* antifluorite Mg2Sn (space group Fm-3m): r²SCAN+D4 C33 90.3 GPa, C44 41.0 GPa, C66 41.0 GPa; vs measured: C44 = 36.6 GPa
* CsMnBr3 (space group P6_3/mmc, #194): r²SCAN+rVV10 C33 46.6 GPa, C44 4.9 GPa, C66 11.6 GPa; vs measured: C33 = 39.3 GPa (single crystal, 298 K, ultrasonic phase comparison), C44 = 2.9 GPa (single crystal, 298 K, ultrasonic phase comparison)
* NbFeSb half-Heusler: MS2 C33 346 GPa, C44 73.6 GPa, C66 73.6 GPa
* PbCrO4 (space group P2_1/c, #14): PBE+D3 (remark: D3 may have made this false) C33 65.3 GPa, C44 23.4 GPa, C66 16.0 GPa